Computed values

LAK with a full core hole on r2SCAN geometries gives an O atom (neighbours Ga at 1.89 Å (which has 4 O), Zn at 1.96 Å (4 O), Zn at 2.04 Å (4 O), Zn at 2.09 Å (5 O); 2.46 Å from the defect) at an O vacancy (charge +2; the missing O was bonded to 1 In and 3 Zn; nearest metals Zn at 2.0 Å, Zn at 2.3 Å, In at 2.4 Å, Zn at 2.6 Å and Zn at 3.3 Å) in amorphous indium gallium zinc oxide with an atomic ratio of In:Ga:Zn = 1:1:4 (broadening width 1 eV, energies corrected to reproduce the experimental peak in ZnO) (remark: such values missed their lab check; a learned potential made the glass) an O K-edge absorption onset at a cross section of 0.25 Mb of 532.22 eV, a centroid energy of the O K-edge absorption spectrum between 528 and 548 eV of 538.45 eV, a location of the 1st of 2 maxima in the O K-edge absorption cross-section of 535.4 eV and an E$_{peak}$ (O K-edge XAS, 2nd of 2 peaks) of 543.4 eV.
ωB97M-V//r2SCAN+rVV10 gives the reaction [CH3O3S]* + Hf(NMe2)4 → NMe2* + [CH3O3S]Hf(NMe2)3* (Hf(NMe2)4 = tetrakis(dimethylamido)hafnium) at a full inhibitor layer of methanesulfonic acid (bound by MeSO3H + OH* → CH3SO3* + H2O; 4.2 per nm²) on a-HfO$_{2}$ with an OH site density of 6.7 sites/nm² (surface cell area 1.19 nm²) (remark: not checked against measurements; in the adsorbed product the ligand only bridges to the surface; one patch of a glass that a learned potential made) a reaction energy to the adsorbed products, relative to the separated reactants of 0.45 eV.
r²SCAN predicts that an O atom (bonded to 3 Ga; to 1 In and 3 Ga without the defect; 3.65 Å from the defect) at interstitial H (charge -1; as H on metal; nearest metals Zn at 1.6 Å, In at 2.1 Å, Zn at 2.1 Å, Ga at 3.0 Å and In at 3.2 Å) in low-density amorphous InGaZnO$_{4}$ (4.75 g/cm³) (remark: not checked against measurements; a learned potential made the glass; usually not the lowest form at this charge; without the cell's charged background, about 0.2 eV higher per unit of positive charge; with the core hole its sign may differ) has an initial-state O 1s core-level shift (CLS) from the mean O binding energy in the defect-free film of 0.45 eV and an O 1s binding energy shift in the initial-state approximation, relative to the same atom without the defect of -0.33 eV.
HSE06-D3(BJ)//r2SCAN+rVV10 predicts that the reaction Al* + F* + CH3SH(g) → Al(SCH3)* + HF(g) at a top Al atom (originally bonded to 5 F) on α-AlF3(01-12) at its fivefold site (1.92 nm² cell) (remark: not checked against measurements) has a ligand uptake energy (negative = exothermic) of 0.61 eV.